Calculated properties

DFT (r2SCAN) run on Ca2PdAuP2 (P-6m2) finished: luminous transmittance of a 10 nm thick film = 40 %, width of the hyperbolic region = 0.43 eV, average interband ε₂ between 800 and 2500 nm = 10
r²SCAN+rVV10 run on monoclinic C₁₀H₁₀AuN₂O₂S₈ (P2₁/c) finished: luminous transmittance of a 10 nm thick film = 75 %, width of the hyperbolic region = 0.19 eV, average interband ε₂ between 800 and 2500 nm = 1.2